{"compound": "rubidium potassium thallium fluoride Rb2KTl3F6", "space_group": "C2/m", "method": "r2SCAN shifted to the HSE06 gap", "threshold energy for direct absorption of 1 per micrometer [eV]": 4.71, "calculated absorption onset energy minus bandgap [eV]": 0.06, "threshold energy for direct absorption of 10 per micrometer [eV]": 4.89, "direct absorption coefficient at 589 nm [per μm]": 0.00, "ideal PCE at 0.5 μm absorber thickness (direct transitions only) [%]": 0.0}
{"compound": "Pa2OBr8", "space_group": "Immm", "method": "r2SCAN+rVV10 shifted to the HSE06 gap", "threshold energy for direct absorption of 1 per micrometer [eV]": 3.29, "calculated absorption onset energy minus bandgap [eV]": 0.06, "threshold energy for direct absorption of 10 per micrometer [eV]": 3.54, "direct absorption coefficient at 589 nm [per μm]": 0.00, "ideal PCE at 0.5 μm absorber thickness (direct transitions only) [%]": 2.3}